Simulation summary

| formula | symmetry | system | functional | calculated E_g^dir [eV] |
|---|---|---|---|---|
| triclinic Pb₂V₂O₅(SeO₃)₂ | P-1, triclinic | - | BLYP | 2.53 |
| GdScO3 | Pnma | on the r2SCAN structure | HSE06 | 6.18 |